| Compound | Case | Functional | Remark | d(Rh–C) at the transition state for the bond being cleaved [angstrom] | Forming C-O bond distance at the TS [angstrom] | Rigid-slab imaginary frequency at the first-order saddle point, given as a positive number [cm-1] | net charge on the adsorbate at the saddle point (Bader partitioning) [e] | ZPE correction to the forward barrier [eV] |
|---|---|---|---|---|---|---|---|---|
| the reaction RhCl(CO)2* + O* → RhCl(CO)* + CO2* on Rh(111) precovered with 9.9 O per nm² | 1.01 nm² cell | rev-vdW-DF2 | the layer rearranges into a higher form than its reference, and a lower one may exist; the search may have missed a lower arrangement of the layer; the barrier may be too low, as DFT didn't follow the whole path; DFT didn't follow the whole path | 1.95 | 1.68 | 428 | -0.36 | -0.05 |